With PET-OMAD-S (machine-learned potential), we obtain for a neutral Sc-on-As antisite in Sc10Sb3As3 in P-62m (32-atom cell, from the pure elements) a defect formation energy of 3.7 eV.
With HSE, we obtain for a neutral O-site vacancy (3-fold site) in NaBiHf2O6 in No. 12 (30-atom cell, from the pure elements) (remark: doubtful: it includes the strain energy of another functional's geometry) a defect formation energy of 4.5 eV.
Calculations on a neutral K vacancy in KGaSb4 in Pnma (48-atom cell, from the pure elements) with r²SCAN yield a defect formation energy of 2.3 eV.
With r2SCAN+rVV10, we obtain for neutral antisite P on the As sublattice in Al3PAsSb in No. 21 (72-atom cell, from the pure elements) (remark: doubtful: it includes the strain energy of another functional's geometry) a defect formation energy of -0.1 eV.
With HSE, we obtain for a neutral Al-site vacancy in AuAl in No. 129 (32-atom cell, Al-rich) (remark: doubtful: it includes the strain energy of another functional's geometry) a defect formation energy of 0.5 eV.
With r²SCAN, we obtain for a neutral Ga-site vacancy (site 3 of 4) in ordered GaP0.5Sb0.5 in No. 1 (32-atom cell, from the pure elements) a defect formation energy of 2.5 eV.
Calculations on a neutral Au-site vacancy (next to 5 Au and 5 Mn) in Mn2Au3Al in No. 99 (24-atom cell, from the pure elements) with HSE (remark: doubtful: it includes the strain energy of another functional's geometry) yield a defect formation energy of 1.2 eV.
Calculations on neutral antisite Ca on the Pt sublattice (site 1 of 3) in Ca2Pt4Al3Si in No. 115 (30-atom cell, from the pure elements) with PET-MAD-S 1.6 (machine-learned potential) yield a defect formation energy of 3.2 eV.
Calculations on a neutral As interstitial in Al7As6Sb in R3m (42-atom cell, from the pure elements) with r²SCAN yield a defect formation energy of 3.0 eV.
With optB88-vdW, we obtain for a neutral Sb-site vacancy in La2Pt2SbP in No. 156 (24-atom cell, from the pure elements) (remark: doubtful: it includes the strain energy of another functional's geometry) a defect formation energy of 0.6 eV.
With GGA-PBEsol, we obtain for neutral antisite Sr on the K sublattice (site 1 of 2) in K2SrSnCl6 in No. 146 (30-atom cell, from the pure elements) a defect formation energy of -0.2 eV.
With MS0, we obtain for a neutral Al interstitial in CaAl2Si2 in P63/mmc (30-atom cell, from the pure elements) (remark: doubtful: it includes the strain energy of another functional's geometry) a defect formation energy of 1.7 eV.
Calculations on a neutral Ba vacancy in BaSrSi in F-43m (24-atom cell, from the pure elements) with r2SCAN+D4 yield a defect formation energy of 2.5 eV.
With HSE, we obtain for neutral antisite Sb on the Al sublattice (site 3 of 6) in Al6AsSb5 in No. 8 (48-atom cell, from the pure elements) a defect formation energy of 2.2 eV.
With r2SCAN+SOC, we obtain for a neutral In-site vacancy (next to 2 Sb and 4 Se) in In4SbSe3 in No. 139 (32-atom cell, from the pure elements) (remark: doubtful: it includes the strain energy of another functional's geometry) a defect formation energy of 0.5 eV.
Calculations on a neutral Pt vacancy (next to 7 Ni and 5 Pt) in Pt7Ni5 in P2/m (24-atom cell, Pt-rich) with r²SCAN yield a defect formation energy of 1.5 eV.
With TPSS, we obtain for a neutral Si-on-Ge antisite (next to 2 C) in Ge3Si5C6 in Cm (42-atom cell, from the pure elements) (remark: doubtful: it includes the strain energy of another functional's geometry) a defect formation energy of -0.6 eV.
Calculations on a neutral Pt-site vacancy in Mo6PtAl in No. 115 (32-atom cell, from the pure elements) with SevenNet-0 (machine-learned potential) yield a defect formation energy of 2.9 eV.
With HSE, we obtain for a neutral Cd-site vacancy (site 4 of 5) in Cd5ZnSTe5 in No. 156 (36-atom cell, from the pure elements) (remark: doubtful: it includes the strain energy of another functional's geometry) a defect formation energy of 3.8 eV.
With HSE, we obtain for a neutral C-site vacancy (next to 1 Ti and 5 Zr) in Zr2TiC2 in No. 12 (30-atom cell, from the pure elements) (remark: doubtful: it includes the strain energy of another functional's geometry) a defect formation energy of 2.4 eV.
Calculations on neutral antisite Cd on the Mg sublattice (site 2 of 2) in MgCdHgS3 in No. 8 (24-atom cell, from the pure elements) with optB86b-vdW (remark: doubtful: it includes the strain energy of another functional's geometry) yield a defect formation energy of 1.8 eV.
With OFR2, we obtain for a neutral Hg-site vacancy (site 3 of 3) in CdHg3ZnS5 in No. 8 (30-atom cell, from the pure elements) (remark: doubtful: it includes the strain energy of another functional's geometry) a defect formation energy of 2.5 eV.
Calculations on neutral antisite In on the P sublattice (site 1 of 7) in In7GaP7Sb in No. 8 (32-atom cell, from the pure elements) with PET-OMat-S+D3(BJ) (machine-learned potential) yield a defect formation energy of 2.2 eV.
With GGA-PBEsol, we obtain for neutral antisite Al on the Pd sublattice (8-fold site) in Mg3Pd4Al2 in No. 164 (36-atom cell, from the pure elements) a defect formation energy of 1.5 eV.